Calculated properties

Q: What does r2SCAN give for an In atom (neighbours O at 2.06, 2.06, 2.08 and 2.12 Å; nearest metal Zn at 3.17 Å; 3.74 Å from the defect) at an O vacancy (charge +1; the missing O was bonded to 1 In, 1 Ga and 1 Zn; nearest metals Ga at 1.5 Å, Zn at 2.0 Å, In at 2.4 Å, Zn at 3.0 Å and In at 3.6 Å) in low-density a-InGaZnO4 model with ρ = 5.24 g·cm⁻³ (remark: a learned potential made the glass; this form is never the stable one in HSE06)?
A: The s-channel spin population in the atom's projector augmented-wave sphere is 0.003 electrons, the p spin population ρ_p inside the atom's PAW sphere is 0.002 electrons and the d-orbital spin population in the atom's PAW sphere is 0.001 electrons.